| Formula | Space group | Theory | Remark | Formation energy [eV/atom] | measured |
|---|---|---|---|---|---|
| Ga2Al5P4Sb3 | R3m | PET-OMat-S (machine-learned potential) | - | -0.3 | - |
| Al3GaO12Sc4 | P-1 | vdW-DF-C09 | doubtful: it includes the strain energy of another functional's geometry | -3.4 | - |
| CHf2N3Ti2 | Pmmm | HSE06 hybrid DFT | doubtful: it includes the strain energy of another functional's geometry | -1.6 | - |
| CuSnS3 | R-3 | r2SCAN+SOC | doubtful: it includes the strain energy of another functional's geometry | -0.3 | - |
| Ca2PtB | R3m | DFT (PBEsol) | - | -0.4 | - |
| C2In2TaV3 | P3m1 | DFT (PBEsol) | - | -0.4 | - |
| MgP2Zn2 | P-3m1 | TM | doubtful: the cell isn't fully relaxed | -0.4 | - |
| In2Nb3Rh4Ta | Amm2 | r2SCAN+rVV10 | doubtful: it includes the strain energy of another functional's geometry | -0.4 | - |
| AsAuO4Pb | P-1 | MACE-MPA-0 (machine-learned potential) | doubtful: it relaxed to a cell whose proportions differ from the given one's by over 8% | -1.2 | - |
| O2Sn | Pnma | r2SCAN meta-GGA | - | -1.7 | O2Sn (P42/mnm): formation enthalpy = -577.6 kJ/mol, or -1.995 eV/atom (298 K) |
| HfPt3S3Se5 | Pm | r2SCAN+D3(BJ) | - | -0.7 | - |
| AgBrCl3RbTl2 | Pm | LAK | doubtful: it includes the strain energy of another functional's geometry | -1.4 | - |
| AlGaIn2P4 | R3m | HSE06 hybrid DFT | - | -0.4 | - |
| Au4Pd3 | I4/mmm | DFT (PBEsol) | - | -0.1 | - |
| LaPtZn | P-6m2 | DFT-LDA | - | -0.8 | - |
| SiCl4 | I-42m | SevenNet-l3i5+D3(BJ) (machine-learned potential) | - | -1.4 | - |
| NaAgAlF6 | C2 | optB88-vdW | doubtful: it includes the strain energy of another functional's geometry | -2.7 | - |
| Cd3MgO4 | P-43m | r2SCAN meta-GGA | - | -1.6 | - |
| Ni2PdSn4 | R-3m | MACE-MPA-0 (machine-learned potential) | - | -0.3 | - |
| AuBaSiZn2 | I4mm | vdW-DF3-opt2 | - | -0.4 | - |
| Ge3HfMg4O12 | P-1 | MACE-MPA-0 (machine-learned potential) | - | -2.4 | - |
| Cr5Ta | P6/mmm | DFT (PBEsol) | - | 0.2 | - |
| MnCo4Ga3 | R-3m | PET-OMat-S (machine-learned potential) | - | -0.3 | - |
| Ge2NbSi2W | P4mm | r2SCAN meta-GGA | - | -0.2 | - |
| Ga2Al4N3As3 | P3m1 | r2SCAN+rVV10+SOC | - | -0.5 | - |
| GaKSi | P-6m2 | DFT (PBEsol) | - | -0.1 | - |
| Cd2Mg2STe3 | Pmm2 | PET-OMAD-S (machine-learned potential) | - | -0.7 | - |
| CuMo6Ru | Pm-3 | BLYP | doubtful: it includes the strain energy of another functional's geometry | 0.2 | - |
| Y3IrPd2Al3 | P-62m | PET-OMat-S (machine-learned potential) | - | -0.9 | - |
| Ag5Pb | R32 | r2SCAN meta-GGA | - | 0.1 | - |
| Hf3STe2Se3 | P1 | r2SCAN+D3(BJ)+SOC | doubtful: it includes the strain energy of another functional's geometry | -1.4 | - |
| CsGaBr3 | P-1 | DFT (PBEsol) | - | -1.4 | - |